Computed values

With TPSS, we obtain for delafossite AgTaN2 (space group R-3m) a hole mass (harmonic mean over directions) of 0.330 m_e. With PET-OMat-S (machine-learned potential), we obtain for Au5Sb (space group R32) a lowest optical phonon at the zone centre (negative if imaginary) of 27.16 cm⁻¹.